DFT results

Compound	Space group	Case	Method	Remark	Result
wurtzite-phase Al₀.₇₅Sc₀.₂₅N(0001) layer between two vanadium (110) contacts held at the same potential	-	8 cation planes thick, ordered alloy with zigzag chains of the rarer cation, bcc V strained to fit the film, single domain, planes counted from the interface that the polarization points away from	r2SCAN+rVV10	not checked against measurements; the electrode is strained by up to 5.3%; an interface reacted	mean Bader charge per cation in cation plane 7 2.12 e; mean Bader charge per cation in cation plane 8 1.41 e
SiMe4 adsorbed on a free monolayer of WSe2	-	coverage 0.66 per nm², intact	ωB97M-V//r2SCAN+rVV10	not checked against measurements	E_ads (negative for stable adsorption) -0.43 eV
α-cristobalite SiO₂(101) with a single-silanol density of 4.9 nm⁻²	-	reaction O-In(NMe2)2* + NH3 → O-In(NH2)(NMe2)* + HNMe2 (co-reactant's ligand exchange; following O-H* + In(NMe2)3 → O-In(NMe2)2* + HNMe2; the grafted In is bonded to one O and one OH of the surface), A_cell = 1.63 nm²	r2SCAN+rVV10	the saddle covers only a later part of the step; the starting surface has a lower form	ΔZPE (adsorbed reactants → transition state) -0.06 eV; zero-point energy of the transition state relative to that of the isolated reactants 0.05 eV
monoclinic ZrO₂	P2₁/c, no. 14	Ga dopant on a Zr site, μ_tot(q = +1) = 2 μB, μ_tot(q = 0) = 1 μB, q = +1 in a metastable atomic configuration	DD-r2SCAN	the same atoms are lower as another defect; the host itself traps this carrier about as well	(+/0) charge transition level above the VBM 0.82 eV; (+/0) charge transition level below the CBM 5.19 eV